DFT results

PBEsol run on Re_3 cluster on uncovered β-Mo₂N(001), energetically preferred 3D or upright adsorption geometry (remark: the heaped form may be barely stable, or a saddle) finished: smallest Re-Re separation within the cluster = 2.31 Å, minimum distance to surface Mo atoms = 2.40 Å, net Bader charge of the cluster = -0.51 e, Hirshfeld net spin population N↑ − N↓ of the cluster = 0.8 Bohr magnetons, E_adh (vs. isolated cluster at its as-adsorbed geometry, positive if bound) = 10.04 eV
PBEsol run on Re4 cluster adsorbed on clean RuAl(110), minimum-energy surface-parallel geometry finished: smallest Re-Re separation within the cluster = 2.38 Å, minimum distance to surface Ru atoms = 2.48 Å, net Bader charge of the cluster = -0.81 e, Hirshfeld net spin population N↑ − N↓ of the cluster = 0.0 Bohr magnetons, E_adh (vs. isolated cluster at its as-adsorbed geometry, positive if bound) = 14.89 eV
PBEsol run on adsorbed Re cluster of size n = 5 on Ti(0001), minimum-energy surface-parallel geometry (remark: the program warned about an electronic state; the slab's magnetism may be an artefact) finished: smallest Re-Re separation within the cluster = 2.48 Å, minimum distance to surface Ti atoms = 2.38 Å, Hirshfeld net spin population N↑ − N↓ of the cluster = 0.0 Bohr magnetons, E_adh (vs. isolated cluster at its as-adsorbed geometry, positive if bound) = 23.15 eV
PBEsol run on 2-atom rhenium nucleus on the clean distorted cubic TaN(100) surface, minimum-energy surface-parallel geometry (remark: a soft, vacancy-free slab, unlike the real crystal) finished: smallest Re-Re separation within the cluster = 2.42 Å, minimum distance to surface N atoms = 1.92 Å, net Bader charge of the cluster = -0.41 e, Hirshfeld net spin population N↑ − N↓ of the cluster = 0.0 Bohr magnetons, E_adh (vs. isolated cluster at its as-adsorbed geometry, positive if bound) = 8.47 eV